First-principles data

PbTiS<sub>3</sub> in #14 / r2SCAN / total magnetic moment per atom 0.00 μ_B/atom
ScZrI<sub>4</sub> in #8 / r2SCAN+rVV10 / total magnetic moment per atom 0.00 μ_B/atom
LiMgPt<sub>2</sub> in #225 / PBEsol / total magnetic moment per atom 0.00 μ_B/atom
Sr<sub>2</sub>CdSi<sub>2</sub>O<sub>7</sub> in #113 / r2SCAN / total magnetic moment per atom 0.00 μ_B/atom
CaBeSi in #187 / r2SCAN / total magnetic moment per atom 0.00 μ_B/atom
La7Th8Al5 in P4/m / r2SCAN / total magnetic moment per atom 0.00 μ_B/atom
Hf6AlPb2 in P-62m / r2SCAN+rVV10 / total magnetic moment per atom 0.00 μ_B/atom
TiAu<sub>2</sub>Zn in #123 / r2SCAN / total magnetic moment per atom 0.00 μ_B/atom
LiSrBr3 in P63/mmc / r2SCAN / total magnetic moment per atom 0.00 μ_B/atom
Cs2NaSbCl6 in R3m, No. 160 / r2SCAN+rVV10 / total magnetic moment per atom 0.00 μ_B/atom
sodium nitrate in #40 / r2SCAN / total magnetic moment per atom 0.00 μ_B/atom
NaGaSe<sub>2</sub> in #122 / r2SCAN+rVV10 / total magnetic moment per atom 0.00 μ_B/atom
KYOsH<sub>6</sub> in #216 / r2SCAN / total magnetic moment per atom 0.00 μ_B/atom
Rb<sub>2</sub>CuRhBr<sub>6</sub> in #225 / r2SCAN+rVV10 / total magnetic moment per atom 0.00 μ_B/atom
CaMg<sub>4</sub>Ag<sub>2</sub>Ge<sub>2</sub> in #123 / r2SCAN / total magnetic moment per atom 0.00 μ_B/atom
TiNb2MoN4 in P-6m2 / LDA / total magnetic moment per atom 0.00 μ_B/atom
Ta<sub>2</sub>Nb in #139 / r2SCAN / total magnetic moment per atom 0.00 μ_B/atom
Si<sub>2</sub>H<sub>2</sub>S in #63 / r2SCAN+rVV10 / total magnetic moment per atom 0.00 μ_B/atom
SbSI in P3m1 / r2SCAN+rVV10 / total magnetic moment per atom 0.00 μ_B/atom
NdB<sub>2</sub>N<sub>2</sub>Br<sub>3</sub> in #28 / r2SCAN+rVV10 (remark: 4f moments left out) / total magnetic moment per atom 0.00 μ_B/atom
GePoO<sub>4</sub> in #141 / r2SCAN / total magnetic moment per atom 0.00 μ_B/atom
RbSbBr<sub>6</sub> in #15 / r2SCAN+rVV10 / total magnetic moment per atom 0.00 μ_B/atom
ThSiI in P-3m1 / r2SCAN+rVV10 / total magnetic moment per atom 0.00 μ_B/atom
Ti<sub>2</sub>WMoS<sub>10</sub> in #31 / rev-vdW-DF2 / total magnetic moment per atom 0.00 μ_B/atom
SnBrF in #39 / r2SCAN / total magnetic moment per atom 0.00 μ_B/atom
YAuSi in #186 / r2SCAN / total magnetic moment per atom 0.00 μ_B/atom
Rb2Au3SiAs in R3m / r2SCAN+rVV10 / total magnetic moment per atom 0.00 μ_B/atom
Cs<sub>3</sub>PdF<sub>5</sub> in #123 / r2SCAN+rVV10 / total magnetic moment per atom 0.00 μ_B/atom
TaVH<sub>4</sub> in #166 / r2SCAN / total magnetic moment per atom 0.00 μ_B/atom
LaNiSn in P-6m2 / r2SCAN / total magnetic moment per atom 0.00 μ_B/atom
gold(I) sulfide in #224 / r2SCAN / total magnetic moment per atom 0.00 μ_B/atom
PrPd2Hg6Bi in I4/mmm / r2SCAN+rVV10 (remark: 4f moments left out) / total magnetic moment per atom 0.00 μ_B/atom